First-principles data

With DFT-LDA, we obtain for LaNiGe2 (space group No. 166) a formation energy of -0.66 eV atom⁻¹.
With TM, we obtain for ordered Mg0.5Zn0.5GeAs2 (space group No. 82) a formation energy of -0.16 eV atom⁻¹.
With r2SCAN+SOC, we obtain for ordered V2Si0.5Sn0.5C (space group No. 187) a formation energy of -0.49 eV atom⁻¹.
Calculations on Ba3Li2Zn (space group P4/mmm) with r2SCAN meta-GGA yield a formation energy of -0.05 eV atom⁻¹.
Calculations on BaSiF (space group No. 166) with vdW-DF3-opt2 yield a formation energy of -2.15 eV atom⁻¹.
Calculations on ZrRhAs (space group No. 216) with MS2 yield a formation energy of -1.04 eV atom⁻¹.
Calculations on ordered Ti0.5Hf0.5S0.5Se1.5 (space group No. 156) with RPA@r2SCAN yield a formation energy of -1.42 eV atom⁻¹.
With PET-OMat-S (machine-learned potential), we obtain for ordered Cs0.25K0.25Rb0.5MgSb (space group No. 107) a formation energy of -0.57 eV atom⁻¹.
Calculations on Hf2CuPd (space group No. 225) with PET-OMat-S (machine-learned potential) yield a formation energy of -0.34 eV atom⁻¹.
Calculations on SrZn4Si3 (space group No. 123) with mBEEF (remark: doubtful: it includes the strain energy of another functional's geometry) yield a formation energy of -0.11 eV atom⁻¹.
With rVV10, we obtain for ZrNb2Si2 (space group No. 127) a formation energy of -0.66 eV atom⁻¹.
With r2SCAN+rVV10, we obtain for PtGeS2Se (space group No. 12) a formation energy of -0.45 eV atom⁻¹.